r²SCAN ΔSCF on r²SCAN+rVV10 geometries gives an O atom (bonded to C, and to Cu of the surface; accepting an H bond from O) of intact adsorbed hexafluoroacetylacetone (enol) on clean Cu(111) (adsorbed at a surface density of 1.14 × 10¹⁴ per cm²) (remark: its lab check passed, but had no case like this) an O 1s BE (vs. E_F, one-point calibration to experiment) of 530.57 eV.
transition-state theory on r²SCAN+rVV10 gives MoOCl4 adsorbed on a full inhibitor layer of acetic acid (bound by AcOH → C2H3O2* + ½ H2; 7.4 per nm²) on bare W(110) (1.48 nm² cell, gas at 10 Pa) (remark: not checked against measurements; each molecule is taken to wait as the bound ion; the adsorbed precursor is ionized, so this holds only at about one per cell; with estimated vibrations) a log10 of the equilibrium fractional coverage by the intact molecule at 400 °C, ignoring reactions of 0.0.
HSE06 on r²SCAN geometries gives a Zn atom (bonded to 4 O; 3.89 Å from the defect) at an O vacancy holding one H (charge +1; as H on metal; the missing O was bonded to 1 In, 1 Ga and 1 Zn; nearest metals Ga at 1.7 Å, Zn at 2.1 Å, In at 2.3 Å, Zn at 2.8 Å and Zn at 3.0 Å) in InGaZnO₄ in the amorphous state (remark: such values missed their lab check; a learned potential made the glass; the sign means little, as η is near 1) a ⁶⁷Zn NMR quadrupolar coupling parameter C_Q of -27.0 MHz.
ωB97M-V//PBE0-D3(BJ) gives the gas-phase reaction SnMe(NMe2)3 + NH3 → SnMe(NH2)(NMe2)2 + HNMe2 (remark: not checked against measurements; the barrier from the reactants' complex may be much higher) a single-step enthalpy of the transition state relative to separated reactants at 298 K of 46.6 kJ mol⁻¹, a Δ‡G (one step, 298 K, 1 bar, from separated reactants) of 95 kJ mol⁻¹, a Δ‡G (one step, 500 K, 1 bar, from separated reactants) of 127 kJ mol⁻¹ and a Δ‡G (one step, 700 K, 1 bar, from separated reactants) of 158 kJ mol⁻¹.
ωB97M-V/SMD//B3LYP-D4 with no outer waters and a literature proton hydration energy predicts that the aqueous half-reaction [Ru(NO3)(H2O)5]²⁺ + e⁻ ⇌ [Ru(NO3)(H2O)5]⁺ (ligand, in any protonation state: nitrate) (remark: this method missed its lab check; the method's mean absolute error on like measurements is 0.49 V) has a standard-state reduction potential referenced to SHE of 1.01 V.
rev-vdW-DF2 predicts that the reaction MoH2Cp2* + O* → MoH2(Cp)* + cyclo[CH(O)CHCHCHCH]* on Mo(110) (remark: this method missed its lab check; a lower minimum lies just before the saddle) has an activation energy relative to the separately adsorbed reactants of 0.92 eV.
HSE06 gives Ta5Sb4 (I4/m) (r2SCAN structure) a ballistic-limit conductance per cross-sectional area, current crossing the (001) plane of 0.335 ×10¹⁵ S/m², a ballistic-limit conductance per cross-sectional area, current crossing the (100) plane of 0.274 ×10¹⁵ S/m², a ballistic-limit conductance per cross-sectional area, current crossing the (110) plane of 0.255 ×10¹⁵ S/m², a ballistic-limit conductance per cross-sectional area, current crossing the (101) plane of 0.328 ×10¹⁵ S/m² and a ballistic-limit conductance per cross-sectional area, current crossing the (111) plane of 0.322 ×10¹⁵ S/m².
PBE0-D3(BJ)//ωB97X-D3(BJ) predicts that the gas-phase DI channel e⁻ + Al(SiCl₃)Cl₂ → 2e⁻ + Al(SiCl₃)Cl⁺ + Cl (remark: not checked against measurements) has a 0 K thermochemical threshold energy of 12.05 eV.
HSE06 on r²SCAN+rVV10 geometries gives polar Pca2₁ ZrO₂ containing Sc on 6.25% of cation sites together with compensating O-site vacancies on 1.56% of O sites (on a (001) polar-phase template at -2% epitaxial strain, in its own energetically favored orientation, one Zr₃₀Sc₂O₆₃ quasirandom configuration) (remark: not checked against measurements) a ΔE_HOMO relative to the polar Pca2_1 film, aligned at the anions of -0.08 eV and a ΔE_C relative to the polar Pca21 film (aligned at the anions) of -0.04 eV.
optB88-vdW//r²SCAN+rVV10 predicts that the reaction nPrCOOH → C4H7O2* + H* (by O-H scission; nPrCOOH = butanoic acid) on amorphous HfO₂ film surface with an areal OH density of 6.7/nm² (surface cell area 1.19 nm²) (remark: not checked against measurements; one patch of a glass that a learned potential made; other bonds change too) has a reaction energy to the adsorbed products, relative to the separated reactants of -1.63 eV.
r²SCAN molecular dynamics predicts that a recoiling Si atom in Si (Fd3̄m, No. 227) (one simulation of a primary knock-on atom with 4 bonds to silicon, 0 K cell of 144 atoms, launched with 15.7 eV roughly 3° off [221] and 19° from head-on toward a bonded neighbor, launch line passing 0.8 Å from the silicon atom 2.2 Å ahead) has an E_kin of the PKA at 3.27 fs of 14.71 eV, an E_kin of the PKA at 5.54 fs of 12.50 eV, an E_kin of the PKA at 8.06 fs of 8.68 eV, an E_kin of the PKA at 11.22 fs of 4.37 eV, an E_kin of the PKA at 16.68 fs of 2.86 eV and an E_kin of the PKA at 24.25 fs of 2.58 eV.
scalar-relativistic PBE0 predicts that the In–Ta pair (neutral atoms, isolated) (vs. E_cm, classical scattering on the repulsive part of V(r), lowest state found) (remark: not checked against measurements) has a cross section for momentum transfer at an energy of 100 eV of 5.46 Å², a cross section for momentum transfer at an energy of 300 eV of 3.50 Å², a cross section for momentum transfer at an energy of 1000 eV of 2.02 Å² and a cross section for momentum transfer at an energy of 3000 eV of 1.14 Å².
HISS gives a water interstitial (H2O or 2 OH) in amorphous In-Ga-Zn oxide of atomic ratio In:Ga:Zn = 1:3:2 (at a site beside a void where it rests at charge 0 as two hydroxyls, with O bonded to Ga at 1.81 Å, Zn at 1.97 Å, and O bonded to Ga at 1.91 Å, Ga at 2.05 Å, Zn at 2.24 Å) (remark: a learned potential made the glass; not checked against measurements, and a related check on crystals missed; one site in one model) an energy change on splitting the molecule into two hydroxyl groups of -0.22 eV.
optB88-vdW//rev-vdW-DF2 predicts that the reaction CH2CH* → CH2* + CH* on Co(0001) (remark: the same calculation in rev-vdW-DF2 missed its lab check) has an energy barrier for the surface reaction from the adsorbed initial state of 0.85 eV.
rev-vdW-DF2 predicts that Hf adatom on a free-standing 1H-TaS₂ monolayer containing a single top-layer S vacancy (TS for passing through the sheet) has an atom height above the monolayer mid-plane of 1.19 Å, a net Bader charge of Hf of 1.75 e, a Hirshfeld magnetic moment of Hf of 0.00 μB, a total spin moment of the cell of 0 μB, a shortest hafnium–sulfur distance of 2.46 Å and a shortest hafnium–tantalum distance of 2.73 Å.
LAK on r²SCAN geometries predicts that an O atom (bonded to 1 In, 2 Ga and 1 Zn at 1.94 to 2.19 Å) in amorphous indium gallium zinc oxide with an atomic ratio of In:Ga:Zn = 3:1:2 (defect-free, melt-quenched sample 2) (remark: such values missed their lab check; a learned potential made the glass) has a ¹⁷O quadrupole coupling constant (C_Q) of -3.07 MHz.
PBEsol on r²SCAN geometries gives an extra Ir atom in amorphous W64B20N16 (relaxed from the largest voids, mean over sites) (remark: not checked against measurements; a learned potential made the glass) a solution energy relative to bulk Ir of 0.09 eV.
scalar-relativistic r²SCAN gives the Hf–Pb pair (neutral atoms, isolated) (lowest electronic state located, positive if the negative end points away from Pb) a dipole moment at a separation of 0.45 Å of -2.51 D, a dipole moment at a separation of 0.5 Å of -2.36 D, a dipole moment at a separation of 0.6 Å of -5.45 D, a dipole moment at a separation of 0.7 Å of -6.29 D, a dipole moment at a separation of 0.8 Å of -5.58 D and a dipole moment at a separation of 0.9 Å of -5.55 D.
PBE0-D3(BJ) gives the gas-phase reaction Rh(acac)(cod) → Rh(CH3)(cod) + CH3C(O)CHCO (acac: acetylacetonate, cod: 1,5-cyclooctadiene) (remark: the same calculation in ωB97M-V missed its lab check on main-group barriers; the saddle lies below the separated products; a bond opens before this saddle, over an unknown barrier) a ΔH‡ at 298 K for one step of 176.7 kJ mol⁻¹ and a ΔS‡ at 298 K and 1 bar for one step of -9 J/(mol K).
scalar-relativistic MP2 predicts that the Mg–Br pair (neutral atoms, isolated) (zero of energy at infinitely separated atoms, lowest electronic state obtained) (remark: not checked against measurements; the basis may hold a barely bound electron too tightly) has an interatomic potential energy U(r) at r = 0.6 Å of 507.1 eV.
PBEsol gives Ruddlesden-Popper Ca2HfO4 ((001) film at 0% biaxial strain, space group Pbca, the ideal Ruddlesden-Popper cell's axes a ≤ b, single domain at 0 K and fixed strain) (remark: not checked against measurements) a mean static relative permittivity of 19.2, an out-of-plane static κ of 14.4, a zero-frequency relative permittivity along a of 21.5, a b-axis static k value of 21.5 and a static dielectric constant along c of 14.4.
detailed balance with unit sticking on optB88-vdW//rev-vdW-DF2 predicts that SiI2 adsorbed on Si-terminated Mo3Si(110) (remark: the same calculation in rev-vdW-DF2 missed its lab check on binding energies; some starts fell apart, so it may be short-lived) has a log₁₀ of the desorption rate coefficient in s⁻¹ at 200 °C of -12.9, a log₁₀ of the desorption rate coefficient in s⁻¹ at 300 °C of -7.7 and a log₁₀ of the desorption rate coefficient in s⁻¹ at 400 °C of -4.1.
ωB97M-V//r²SCAN+rVV10 predicts that the reaction Al(acnac)* + Hacnac(g) → Al(acnac)2* + H* (on O) (acnac = 4-iminopent-2-en-2-olate) at a top Al atom (originally bonded to 3 O) on clean a-Al₂O₃ (1.11 nm² supercell) (remark: not checked against measurements; a state may be metastable; crowded by its periodic images; one patch of a glass that a learned potential made) has a reaction energy of the ligand's uptake of -2.22 eV.
r²SCAN on r²SCAN+rVV10 geometries predicts that a Ga atom (in C2H6Ga; bonded to 2 C, and to 2 O of the surface) of the adsorbed product of the step O-H* + GaMe3 → O-GaMe2* + CH4 on hydroxyl-terminated wurtzite ZnO(0001) with bridging OH at a surface density of 5.6 nm⁻² (adsorbed at a surface density of 0.92 × 10¹⁴ per cm²) (remark: the slab has an unscreened polarization field; the product may have lower forms) has a ground-state QTAIM charge of Ga of 1.51 e, a Bader charge on Ga in the core-hole state, including the charge of the hole of 1.83 e and an adsorbate Bader electron gain in the core-hole state (overstates charge transfer) of 0.28.